Computed values

When HfZrIr2As2 (P-4m2) is calculated with r²SCAN+rVV10, the formation energy from the elements is -1.02 eV per atom.
We ran PBEsol on wurtzite ZnSe (P6_3mc, No. 186) (+0.5% uniaxial strain parallel to [11-20]) and found that its strain energy is 0.102 meV per atom and its uniaxial stress σ (positive in tension) is 0.386 GPa.
When HgZn3TeSe3 (Pm, No. 6) is calculated with PBEsol, the GH is 23.15 GPa, the E_Hill is 61.17 GPa, the νH is 0.321, the longitudinal acoustic velocity (polycrystalline average) is 3.739 km/s and the transverse acoustic velocity vT in polycrystalline form is 1.919 km/s.
We ran PBEsol on Cd2Mg2SeTe3 (R3m, No. 160) and found that its lowest optical-branch frequency at the BZ center (negative for an imaginary mode) is 25.39 1/cm.
We ran rigid-ion Morse (force field) on SnGe2O6 (P-31m, No. 162) and found that its single-crystal elastic constant C44 is 136.3 GPa, its νH is 0.259, its longitudinal acoustic velocity (polycrystalline average) is 8.057 km/s, its transverse acoustic velocity vT in polycrystalline form is 4.595 km/s and its Debye temperature (elastic) is 699.6 K.
When Ca2MgN2 (C2/m, No. 12) (biaxial ε∥ = +1%, (001) plane) is calculated with r2SCAN, the strain energy is 1.685 meV per atom and the mean in-plane stress (negative in compression) is 1.529 GPa.
When Li2InAlSe4 (I-4, No. 82) is calculated with PBEsol, the orientationally averaged refractive index in the long-wavelength limit is 2.368 and the birefringence n∥ − n⊥ relative to the optic axis is 0.072.
When Hf2WTiSi4 (Pmm2, No. 25) is calculated with r2SCAN, the calculated band gap Eg is 0.00 eV.
We ran SevenNet-l3i5+D3(BJ) (machine-learned potential) on CuCN (P6mm, No. 183) and found that its volume is 15.8 Å3/atom.
When HfPdNiAl (P63mc) is calculated with HSE12s, the calculated band gap Eg is 0.00 eV.
We ran LDA on L12 TaRh3 (Pm-3m) (+1.2% uniaxial strain along [001]) and found that its lowest optical-branch frequency at the BZ center (negative for an imaginary mode) is 127.6 1/cm.
We ran BLYP on MgGa2HfO6 (R3, No. 146) and found that its volume is 11.2 Å3/atom.
When CaBi2HfO6 (R3, No. 146) (biaxial ε∥ = -1.2%, (0001) plane) is calculated with MN15, the volume is 14.4 Å3/atom.
When BeZn3S4 (R3m, No. 160) (+0.8% uniaxial strain parallel to [1-100]) is calculated with PET-OMat-S (machine-learned potential), the strain energy is 0.360 meV per atom and the uniaxial stress σ (positive in tension) is 0.778 GPa.
We ran HSE06 on Zr3C (Immm) and found that its volume is 19.2 Å3/atom.
We ran r2SCAN on Pd2CuSn4 (R-3m, No. 166) (strained +3.6% in shear between [0001] and [1-100]) (remark: without LO-TO splitting) and found that its highest-frequency Γ mode without LO–TO splitting is 214 1/cm.
We ran PBEsol on Sc2HfVO (P4/mmm, No. 123) (keeping the Sc2HfNbO lattice) and found that its net magnetic moment μ is 0.26 μB per atom.
We ran PBEsol on LiAgAl2TeSe3 (Cm, No. 8) and found that its GH is 16.97 GPa, its E_Hill is 45.37 GPa, its maximum phonon frequency at Γ (simulation cell) is 394.5 1/cm, its ΔE_mix vs. I-42m LiAgAl2Se4 and I-42m LiAgAl2Te4 is 7.615 meV per atom, its νH is 0.337 and its longitudinal acoustic velocity (polycrystalline average) is 3.922 km/s.
We ran PET-OMat-S (machine-learned potential) on TaPd2Ni (P4/mmm, No. 123) ((001) plane strained biaxially by -3.6%, remaining dimensions unchanged) and found that its strain energy is 57.66 meV per atom and its mean in-plane stress (negative in compression) is -19.27 GPa.
When VPdGeSi (Pmn2_1, No. 31) (keeping the HfPdGeSi lattice) is calculated with PET-OMat-S (machine-learned potential), the lowest optical-branch frequency at the BZ center (negative for an imaginary mode) is 80.35 1/cm.
When ScRhNiLi (F-43m, No. 216) (keeping the ScRhNiZn lattice) is calculated with r2SCAN, the net magnetic moment μ is 0.00 μB per atom.
We ran PBEsol on FeCN2 (R-3m, No. 166) (keeping the MnCN2 lattice) and found that its DOS near EF (about ±0.4 eV) is 0.578 states/eV per atom, its maximum phonon frequency at Γ (simulation cell) is 1982 1/cm and its largest local magnetic moment (spin contribution) is 3.348 Bohr magnetons.
When 1T-VSe2 (P-3m1, No. 164) (+1% uniaxial strain parallel to [0001]) is calculated with LDA (remark: doubtful), the volume is 18.3 Å3/atom.
We ran r2SCAN on BaAuInGe2 (I4mm) and found that its resistivity ρ at 300 K is 17.4 uOhm cm.